First-principles data

W$_3$Se$_4$Te$_2$ (Cm) (4.5 GPa) was studied in vdW-DF2, where its electronic density of states near the Fermi level (within about 0.2 eV) equals 0.453 states/eV per atom. Within SevenNet-l3i5 (machine-learned potential), Zr3NiGa2Al3 (P-62m) is found to have a lowest ω$_{opt}$(Γ) (< 0 if imaginary) of 106.7 1/cm. Within PET-OMat-S (machine-learned potential), NbTa$_2$Fe$_3$ (P4/mmm) is found to have a volume of 14.4 Å³/atom. SrAsP$_2$ (P$\bar{1}$) was studied in r2SCAN meta-GGA, where its bulk modulus K equals 48 GPa.